Calculated properties

Q: What does PBEsol on HSE06 geometries give for an Al substitutional on Ga adjacent to a Mn substitutional on Ga (Al_Ga–Mn_Ga) in wurtzite gallium mononitride in P6₃mc (charge +1, spin 3/2, about C1 symmetry, nucleus: Ga with 4 N at 1.94 to 2.00 Å, 3.2 Å from the atom with the most spin)?
A: The quadrupole coupling eQVzz/h of ⁶⁹Ga is 15.7 MHz and the net spin on the atom (in its Voronoi cell) is 0.013 electrons.

Q: What does DD-PBE0 on HSE06 geometries give for a Re substitutional on Ga (Re_Ga) in monoclinic gallium sesquioxide (charge +3, spin 1/2, on the Ga site with 6 O at a mean 2.00 Å, about Cs symmetry, nucleus: Ga with 4 O at 1.81 to 1.94 Å, 3.53 Å from the atom with the most spin, mean of 2 alike)?
A: The quadrupole coupling eQVzz/h of ⁶⁹Ga is 32.6 MHz and the net spin on the atom (in its Voronoi cell) is 0.001 electrons.